{"formula": "(101) surface of α-cristobalite SiO₂ with a single-silanol density of 4.9 nm⁻²", "case": "surface O atom (bonded to H and Si, and to Mo of the adsorbate; level with the adsorbate-free surface's top heavy atom) beside the adsorbed product of the step O-MoCl2(OH)2* + H2O → O-MoCl(OH)3* + HCl (earlier: MoCl5 binds at O-H and loses Cl as HCl, then H2O replaces the grafted group's Cl with OH, releasing HCl (twice)), coverage 0.61 per nm²", "xc": "r²SCAN ΔSCF on r²SCAN+rVV10 geometries", "remark": "its lab check passed, but had no case like this; the product may have lower forms", "O 1s BE (vs. E_vac of the adsorbate-free surface, one-point calibration to experiment) [eV]": 539.01, "binding energy offset of the oxygen 1s photoemission peak from the substrate's own peak [eV]": 1.03, "ΔBE_initial(O 1s) vs. substrate peak [eV]": 0.81, "core-hole screening contribution to the O 1s BE shift relative to the substrate signal [eV]": 0.22}